formula & symmetry & case & functional & remark & result \\
\hline
gaseous IrCp(OH2) & - & name: aqua(cyclopentadienyl)iridium & binary-encounter-Bethe (BEB) theory on Hartree-Fock orbitals with an ωB97M-V threshold & not checked against measurements; a ground state's spin is unsure & ⟨σ$_{ion}$ v⟩ for Maxwellian electrons at kT_e = 2 eV 2.3e-15 m³/s; ⟨σ$_{ion}$ v⟩ for Maxwellian electrons at kT_e = 3 eV 1e-14 m³/s \\
Cu$_{2}$Al$_{3}$ & P$\bar{3}$m1 & C at a vacancy of Cu near Cu on Al's site, single substitution at one Al site, Wyckoff 2d & DFT-r2SCAN & may depend on the cell's size & Δr(C, nearest ideal Cu site) 0.97 Å \\